First-principles data

We ran DFT-r2SCAN on a (001) film of WPd$_4$ (around 8 angstroms thick, outermost palladium swapped out for platinum) and found that its electronic DOS in a window of about ±0.2 eV centered on the Fermi energy is 0.833 states/eV per atom. When Bi replacing Te (site 3 of 3) in ordered NbWSe$_{2.5}$Te$_{1.5}$ (P1) (site fraction 1/6) is calculated with PET-MAD-S 1.6 (machine-learned potential) (remark: doubtful: it includes the strain energy of another functional's geometry), the substitution energy is 1.03 eV. When Sr replacing La in La$_2$C$_2$N$_4$O (C2/c) (site fraction 1/8) is calculated with DFT-PBEsol, the substitution energy is 2.93 eV. We ran r²SCAN+SOC on Mg substituting for In in Ta3In (Pm-3n) (1 in 8) and found that its substitution energy is 1.04 eV. When the (001) surface of RuAs3 (P-1) (3.9 Å film) is calculated with DFT-r2SCAN, the average distance from each atom to its closest neighbor is 2.395 angstrom, the vertical distance between the film's topmost and bottommost nuclei is 3.251 angstrom and the smallest interatomic separation is 2.311 angstrom. When Au replacing Pd (next to 12 Pd) in TiPd$_7$ (C2/m) (site fraction 1/28) is calculated with DFT-r2SCAN, the cell parameter a is 5.531 angstrom, the unit-cell parameter b is 5.531 angstrom, the c is 8.288 angstrom, the average distance from the impurity site to the 12 nearest atoms is 2.813 angstrom and the change in cell volume per atom is 0.562 %. We ran DFT-HSE06 on Al replacing Fe (site 1 of 2) in Fe$_4$CoNi$_{15}$ (P4/mmm) (25% Al substitution) and found that its electronic DOS in a window of about ±0.4 eV centered on the Fermi energy is 0.217 states/eV per atom, its degree of spin polarisation around E$_F$ is 3.69 %, its total spin magnetic moment of the cell is 23.73 Bohr magnetons and its maximum local spin moment is 3.546 Bohr magnetons. We ran PET-OMat-S (machine-learned potential) on the (1 0 0) face of NbW$_2$Mo$_8$ (C2/m) (thickness t = 11.2 Å) and found that its γ$_{surf}$ is 3.39 J m⁻². When Mn replacing Mg in Mg$_3$Pd$_2$Ag$_3$ (P$\bar{6}$2m) (site fraction 1/9) is calculated with DFT-r2SCAN, the electronic DOS in a window of about ±0.4 eV centered on the Fermi energy is 0.321 states/eV per atom, the degree of spin polarisation around E$_F$ is -3.53 %, the total spin magnetic moment of the cell is 4.494 Bohr magnetons and the maximum local spin moment is 4.322 Bohr magnetons. We ran DFT-r2SCAN on Ti substituting for Ni in CuAl2-type Ta2Ni (I4/mcm) (1 in 8) and found that its substitution energy is 1.97 eV. When FeIn$_2$Se$_4$ (I$\bar{4}$) is calculated with r²SCAN+rVV10, the maximum local spin moment is 3.441 Bohr magnetons. When Sr$_2$ZnO$_2$I$_2$ (I4/mmm) is calculated with DFT (LDA), the calculated min. direct gap is 2.509 eV.